Formula	Symmetry	Case	Theory	Remark	Result	measured
Bi6In12Ag	No. 148	-	DFT (PBEsol)	-	N(E) within ~0.4 eV of EF 0.498 states/eV per atom; elastic tensor component C11 44.77 GPa; elastic tensor component C12 45.36 GPa; elastic tensor component C13 38.87 GPa; elastic tensor component C33 33.86 GPa; elastic tensor component C44 1.48 GPa	-
Sc3Pd4Ag	R-3m	neutral Pd vacancy (next to 3 Ag, 6 Pd and 5 Sc), 32-atom cell	HSE06 hybrid DFT	-	N(E) within ~0.4 eV of EF 0.463 states/eV per atom	-
Al3PtCa2	No. 194	neutral Al-on-Pt antisite (Al_Pt), 36-atom supercell	r2SCAN+SOC	-	N(E) within ~0.4 eV of EF 0.322 states/eV per atom	-
AuPtTi6	No. 200	Zn substituting for Au (Zn_Au), 1 of 4 replaced	HSEsol	-	N(E) within ~0.4 eV of EF 0.755 states/eV per atom	-
Pd9ZrY2	No. 123	neutral interstitial H atom (H_i), 24-atom supercell	r2SCAN+SOC	-	N(E) within ~0.4 eV of EF 0.220 states/eV per atom	-
Mn4N	Pm-3m	-	DFT (PBEsol)	-	N(E) within ~0.4 eV of EF 0.940 states/eV per atom; spin polarisation near the Fermi level 44.50 %; largest local magnetic moment (spin contribution) 3.065 μ_B	ordered moment 0.9 μB (for Mn, face-centre site)
Al2Ag2Ba	No. 129	-	OFR2	-	N(E) within ~0.4 eV of EF 0.607 states/eV per atom	-
Sn4Co	No. 68	-	r2SCAN meta-GGA	doubtful	N(E) within ~0.4 eV of EF 0.456 states/eV per atom	-